When the AlCo2Ru (110) surface in Fm-3m, no. 225 (6.1 Å slab) is calculated with DFT-PBEsol, the density of states within about 0.2 eV of the Fermi energy is 0.916 states/eV per atom, the spin polarization near the Fermi level is -23.63 % and the max. atomic spin moment ms is 1.588 μ_B.
We ran DFT-PBEsol on the AsCr2 (100) surface in P4/nmm, no. 129 (7.0 Å slab) and found that its density of states within about 0.2 eV of the Fermi energy is 0.892 states/eV per atom, its spin polarization near the Fermi level is 10.13 % and its max. atomic spin moment ms is 3.016 μ_B.
We ran DFT-PBEsol on a (0001) surface slab of Bi3Mn2 (thickness ~9 Å, Ti replacing the outermost Mn atoms) and found that its density of states within about 0.2 eV of the Fermi energy is 0.679 states/eV per atom, its spin polarization near the Fermi level is -30.21 % and its max. atomic spin moment ms is 3.037 μ_B.
When the O4Sr2Tc (001) surface in I4/mmm, no. 139 (12.8 Å slab) is calculated with r2SCAN+rVV10, the density of states within about 0.2 eV of the Fermi energy is 0.322 states/eV per atom.